Crystal & Space group & Method & Density of states at the Fermi level [per eV per atom] \\
\hline
Lu$_{5}$Si$_{3}$C & P6$_{3}$/mcm & r²SCAN & 0.59 \\
Sr$_{3}$Ir$_{7}$Ga$_{2}$ & R$\bar{3}$m & r²SCAN & 0.40 \\
MnPdPtZn & I-4m2 & r²SCAN & 0.16 \\
LaAgGa & P-6m2 & r²SCAN & 0.43 \\